DFT results

bare Si(100)-p(2×2) buckled-dimer surface, etch step (*Si)2(*SiBr)SiBr → the surface without it + SiBr2(g) (SiBr2 leaving, with its neighbour's Br; once the site has reacted with 1 Br2), surface area of 1.18 nm² per cell by r2SCAN+rVV10 (remark: this method missed its lab check on desorption; for the first to leave a perfect terrace) -> E_rxn to the isolated products 5.48 eV, E_des(product) 2.79 eV
amorphous SiO2 with 1.4 × 10¹⁴ free OH groups/cm², etch step (*O)3Si(OH) + HF(g) + H2O(g) → (*O)3SiF + H2O(g) + H2O(g) (HF replacing OH, with H2O as the proton's relay), at the Si atom initially coordinated to four O atoms at 1.62, 1.64, 1.64 and 1.66 Å, breaking the 1.62 Å bond, 1.45 nm² supercell by r2SCAN+rVV10 (remark: a lower adsorbed state, with the proton already passed, may exist; one patch of a glass that a learned potential made; one site of one small amorphous model; the surface is metastable, as it has a lower form) -> ZPE contribution to E_coads of both molecules before reaction 0.20 eV
O-substituted wurtzite Al0.67Sc0.33N (anion-site fraction 12.5%) with compensating cation vacancies (cation-site fraction 4.17%), fully relaxed, single Al30Sc16N42O6 SQS by DFT (PBEsol) -> longitudinal bulk acoustic wave velocity along the c axis, open circuit 8.15 km/s
4H-CSi, B-O pair (BC–OC), 4H host, defect of charge -1 at the C site having 4 Si atoms 1.89 Å away by r2SCAN meta-GGA -> Bader effective charge of an individual Si atom at a distance of 1.6 Å from the defect center 1.87 e, mean QTAIM charge q(Si) of 2 atoms 2.3 Å from the centre of the defect 2.85 e, mean QTAIM charge q(Si) of 2 atoms 2.4 Å from the centre of the defect 2.53 e, mean QTAIM charge q(C) of 2 atoms 2.5 Å from the centre of the defect -2.76 e, Bader effective charge of an individual Si atom at a distance of 2.9 Å from the defect center 2.74 e, mean QTAIM charge q(C) of 2 atoms 3.1 Å from the centre of the defect -2.75 e
the reaction Al(N(CH3)2)3* + RuCl4* → Al(N(CH3)2)3Cl* + RuCl3* on Al-terminated RuAl(100) by rev-vdW-DF2 (remark: this method puts whole depositions too far uphill; a bond is so stretched that an adsorbate may be little more than its pieces) -> reaction energy E_rxn, non-interacting separate adsorbates -0.36 eV
gaseous LaI3 by PBE0-D3(BJ) -> molecular dipole 0.84 D, highest occupied molecular orbital (HOMO) energy -7.72 eV, calculated E_gap (HOMO-LUMO) 4.89 eV, zero-point vibrational correction 3.6 kJ/mol, molar entropy under standard conditions of pressure, 298 K 403 J/(mol K), harmonic wavenumber of the strongest infrared band 198 1/cm
InAs (F-43m) with Y on 6.25% of the In sites (1.1×10²¹ cm⁻³), periodic array of neutral dopants, at the undoped r2SCAN+rVV10 lattice, no spin-orbit coupling by HSE06 on r2SCAN geometries (remark: not checked against measurements) -> conduction-band velocity normalised to the undoped value, after correction for supercell folding, at the energy to which one electron per dopant would fill the band 1.02, spectral weight of the unfolded conduction band at the level corresponding to one electron per dopant 85 %, Y character of the CB (at E_F for 1 e⁻ per dopant) 4.2 %, replaced-atom character of the undoped conduction band at the energy corresponding to a filling of one electron per dopant 3.3 %
bare β-Si3N4(10-10) slab, etch step CH3Cl(g) → CH3 (on 1 N) + Cl (on 1 Si), with the surface's N-Si parted (CH3Cl breaking its C-Cl bond), simulation cell of 1.32 nm² by transition-state theory on r2SCAN+rVV10 (remark: not checked against measurements) -> log10 of the rate constant in s⁻¹ for reaction from the adsorbed state at 25 °C 3.2, log10 of the rate constant in s⁻¹ for reaction from the adsorbed state at 250 °C 7.0, log10 of the rate constant in s⁻¹ for reaction from the adsorbed state at 600 °C 9.0
non-crystalline SiBCN with 8 atom % H (represented by Si28B24N54C8H10), reaction Si-C + NH3 → Si-NH2 + H-C of one molecule with one Si-C bond, one typical bond, r = 1.81 Å, θ(Si–C–X) = 81°/104°/132°, nearest neighbors of attacked Si: 2 N and 2 C, of leaving C: 2 B and 2 Si by PBE0-D3(BJ) on r2SCAN+rVV10 geometries (remark: not checked against measurements; the glass is a bond-switching model; this glass's gap and easiest reactions may be those of defects) -> E(pre-reaction complex) − E(empty glass) − E(free molecule) -0.72 eV
dissociation of Rh(acac)3* into Rh(acac)2* and acac* on Rh(111) with 10.2 preadsorbed Si atoms per nm², 1.57 nm² cell, acac: acetylacetonate by harmonic transition-state theory on r2SCAN+rVV10//rev-vdW-DF2 (remark: the same calculation in rev-vdW-DF2 missed its lab check on clean surfaces' barriers; the saddle is mainly another motion than the bond's breaking; the slab's lower magnetic state isn't used; may be too fast, as any rise to the separated fragments isn't counted) -> log10(k_f/s⁻¹) at 200 °C 8.3, log10(k_f/s⁻¹) at 300 °C 9.2, log10(k_f/s⁻¹) at 400 °C 9.8, log10 of the reactive uptake coefficient per gas-surface collision at T = 300 °C 0.0
all-amorphous Al2O3-on-SiO2 stack, Al atom (bonded to 4 O at 1.74 to 1.82 Å; 2.5 Å from the defect's centre; 0.1 Å into the amorphous Al2O3 from the interface) at interstitial H (charge +1; 1.9 Å into the amorphous SiO2 from the interface) in a stack by r2SCAN ΔSCF on HSE06 geometries (remark: atoms' shifts narrowly missed their lab check; one small model of the interface; the frozen core made Al's shifts 12% off in test molecules) -> Al 2p core-level shift with respect to the mean binding energy in the interior of a-Al2O3 without the defect 1.74 eV
AlNi (space group Pm-3m), Br bound to the Al vacancy, Br with 8 Ni and 6 Al neighbors, including Al vacancy formation, chemical potentials from gaseous Br2 for Br and the pure element for Al by RPBE on rescaled r2SCAN geometries (remark: not checked against measurements) -> solution energy E_sol excluding zero-point energy 4.27 eV, ΔE_sol (with r2SCAN ZPE correction) 4.28 eV